DFT results

We ran DFT-r2SCAN on Sc4RuCu [P4/mmm] and found that its wavelength of the reflectance dip is 410 nm and its R at the reflectance dip is 37 %. We ran DFT-r2SCAN on Sc5ZrPd4 [P4/mmm] and found that its wavelength of the reflectance dip is 400 nm and its R at the reflectance dip is 27 %. We ran DFT-r2SCAN on CoNiPt [I4mm] and found that its wavelength of the reflectance dip is 660 nm and its R at the reflectance dip is 66 %. When LaCuGe [P63/mmc] is calculated with DFT-r2SCAN, the wavelength of the reflectance dip is 520 nm and the R at the reflectance dip is 38 %. We ran DFT-r2SCAN on La2Ir2Ga [C2/c] and found that its wavelength of the reflectance dip is 540 nm and its R at the reflectance dip is 47 %. When Pr2BiO2 [I4/mmm] is calculated with DFT-r2SCAN, the wavelength of the reflectance dip is 550 nm and the R at the reflectance dip is 9 %. We ran DFT-r2SCAN on YSc2AgN [P4/mmm] and found that its wavelength of the reflectance dip is 410 nm and its R at the reflectance dip is 33 %. We ran DFT-r2SCAN on Pr6Mg23C [Fm-3m] and found that its wavelength of the reflectance dip is 700 nm and its R at the reflectance dip is 62 %. When Sc4Te3Se [Cmmm] is calculated with DFT-r2SCAN, the wavelength of the reflectance dip is 540 nm and the R at the reflectance dip is 22 %. When Y2CuGe [Amm2] is calculated with DFT-r2SCAN, the wavelength of the reflectance dip is 740 nm and the R at the reflectance dip is 43 %. We ran DFT-r2SCAN on HfAsS [Immm] and found that its wavelength of the reflectance dip is 400 nm and its R at the reflectance dip is 39 %. We ran DFT-r2SCAN on Sc2SnO2 [I4/mmm] and found that its wavelength of the reflectance dip is 420 nm and its R at the reflectance dip is 31 %.